Calculated properties

crystal & case & functional & remark & initial-state O 1s binding energy relative to the average for oxygen in the defect-free film [eV] & O 1s binding energy shift in the initial-state approximation, relative to the same atom without the defect [eV] \\
\hline
a-InGaO (In:Ga = 1:5) & O atom (bonded to 3 Ga; 3.22 Å from the defect) at an O vacancy holding one H (charge +1; as H on metal; the missing O was bonded to 3 Ga; nearest metals Ga at 1.9 Å, Ga at 2.1 Å, Ga at 2.4 Å, Ga at 3.4 Å and Ga at 3.6 Å) & r²SCAN & not checked against measurements; a learned potential made the glass; includes a lasting rearrangement of the glass; without the cell's charged background, about 0.2 eV higher per unit of positive charge; with the core hole its sign may differ & 0.20 & 0.12 \\
amorphous In-Ga oxide (In:Ga = 2:1) & O atom (bonded to 2 In and 1 Ga; to 2 In and 2 Ga without the defect; 3.29 Å from the defect) at interstitial H (charge -1; as a hydroxyl; nearest metals Ga at 2.4 Å, In at 2.7 Å, In at 2.8 Å, Ga at 2.8 Å and In at 3.0 Å) & r²SCAN & not checked against measurements; a learned potential made the glass; it may ionize in a larger cell; metals trap two of the electrons, and in HSE06 such forms are almost never as stable as charge +1; without the cell's charged background, about 0.2 eV higher per unit of positive charge; with the core hole its sign may differ & -0.47 & -1.31 \\
amorphous mixed oxide of indium, gallium and zinc in the atomic proportions 4:1:1 & O atom (bonded to 3 In and 1 Ga; 2.73 Å from the defect) at an O vacancy (charge +2; the missing O was bonded to 4 In; nearest metals In at 2.0 Å, In at 2.3 Å, In at 2.5 Å, In at 2.6 Å and In at 3.1 Å) & r²SCAN & not checked against measurements; a learned potential made the glass; includes a lasting rearrangement of the glass; without the cell's charged background, about 0.2 eV higher per unit of positive charge; with the core hole its sign may differ & 0.69 & 0.36 \\
In2O3 (amorphous) & O atom (bonded to 4 In; 3.41 Å from the defect) at an O vacancy holding two H (charge 0; as two H on metals; the missing O was bonded to 3 In; nearest metals In at 2.2 Å, In at 2.3 Å, In at 2.4 Å, In at 3.2 Å and In at 3.2 Å) & r²SCAN & not checked against measurements; a learned potential made the glass; with the core hole its sign may differ & -0.01 & -0.13 \\
a-InZnO (In:Zn = 1:3) & O atom (bonded to 2 In and 1 Zn; 3.26 Å from the defect) at an O vacancy holding one H (charge -1; as H on metal; the missing O was bonded to 3 In and 1 Zn; nearest metals Zn at 1.8 Å, In at 1.9 Å, Zn at 2.0 Å, In at 2.8 Å and In at 3.7 Å) & r²SCAN & not checked against measurements; a learned potential made the glass; it may ionize in a larger cell; metals trap two of the electrons, and in HSE06 such forms are almost never as stable as charge +1; includes a lasting rearrangement of the glass; without the cell's charged background, about 0.2 eV higher per unit of positive charge; with the core hole its sign may differ & -0.24 & 0.22 \\
a-InGaO (In:Ga = 1:1) & O atom (bonded to 3 In and 1 Ga; 3.09 Å from the defect) at an O vacancy (charge 0; the missing O was bonded to 1 In and 2 Ga; nearest metals Ga at 1.5 Å, In at 1.6 Å, Ga at 2.6 Å, Ga at 3.3 Å and In at 3.4 Å) & r²SCAN & not checked against measurements; a learned potential made the glass; with the core hole its sign may differ & 0.64 & -0.17 \\
a-GaZnO (Ga:Zn = 2:1) & O atom (of a hydroxyl; neighbours Ga at 1.93 Å (which has 4 O), Ga at 1.95 Å (4 O); H at 0.973 Å; 0.97 Å from the defect) at an O vacancy with two H 3.4 and 5.8 Å away (charge +2; as one H on metal and a hydroxyl; the missing O was bonded to 2 Ga and 1 Zn; the metals nearest to the vacant site are Ga at 1.7 Å, Ga at 2.0 Å, Zn at 2.2 Å, Ga at 3.3 Å and Zn at 3.4 Å) & r²SCAN & not checked against measurements; a learned potential made the glass; includes a lasting rearrangement of the glass; without the cell's charged background, about 0.2 eV higher per unit of positive charge; with the core hole its sign may differ & 1.49 & 1.19 \\
a-InGaO (In:Ga = 3:1) & O atom (bonded to 3 In; 3.68 Å from the defect) at an O vacancy (charge +2; the missing O was bonded to 4 In; nearest metals In at 2.2 Å, In at 2.4 Å, In at 2.7 Å, In at 2.7 Å and In at 3.3 Å) & r²SCAN & not checked against measurements; a learned potential made the glass; includes a lasting rearrangement of the glass; without the cell's charged background, about 0.2 eV higher per unit of positive charge; with the core hole its sign may differ & -0.05 & -0.07 \\
amorphous In-Ga-Zn oxide (In:Ga:Zn = 3:2:1) & O atom (bonded to 1 In, 2 Ga and 1 Zn; 4.00 Å from the defect) at an O vacancy holding two H (charge +2; as one H on metal and a hydroxyl; the missing O was bonded to 2 In and 1 Ga; nearest metals In at 2.0 Å, In at 2.1 Å, Ga at 2.8 Å, Ga at 3.0 Å and Ga at 3.4 Å) & r²SCAN & not checked against measurements; a learned potential made the glass; without the cell's charged background, about 0.2 eV higher per unit of positive charge; with the core hole its sign may differ & 0.68 & 0.22 \\
amorphous mixed oxide of indium, gallium and zinc in the atomic proportions 1:3:2 & O atom (bonded to 2 Ga; 3.26 Å from the defect) at an O vacancy (charge +2; the missing O was bonded to 2 In and 1 Ga; nearest metals In at 2.2 Å, Ga at 2.8 Å, In at 3.0 Å, Zn at 3.2 Å and Ga at 3.3 Å) & r²SCAN & not checked against measurements; a learned potential made the glass; without the cell's charged background, about 0.2 eV higher per unit of positive charge; with the core hole its sign may differ & -0.46 & -0.10 \\
amorphous In-Zn oxide (In:Zn = 1:1) & O atom (bonded to 1 In and 3 Zn; 3.08 Å from the defect) at an O vacancy holding one H (charge -1; as H on metal; the missing O was bonded to 1 In and 2 Zn; nearest metals Zn at 1.8 Å, In at 2.4 Å, Zn at 2.4 Å, In at 3.4 Å and Zn at 3.7 Å) & r²SCAN & not checked against measurements; a learned potential made the glass; it may ionize in a larger cell; metals trap two of the electrons, and in HSE06 such forms are almost never as stable as charge +1; without the cell's charged background, about 0.2 eV higher per unit of positive charge; with the core hole its sign may differ & -0.33 & 0.03 \\
amorphous In-Zn oxide (In:Zn = 2:1) & O atom (bonded to 2 In and 1 Zn; 2.77 Å from the defect) at an O vacancy (charge +2; the missing O was bonded to 3 In and 1 Zn; nearest metals In at 2.3 Å, Zn at 2.4 Å, In at 2.7 Å, In at 2.8 Å and In at 3.0 Å) & r²SCAN & not checked against measurements; a learned potential made the glass; includes a lasting rearrangement of the glass; without the cell's charged background, about 0.2 eV higher per unit of positive charge; with the core hole its sign may differ & 0.41 & 0.24 \\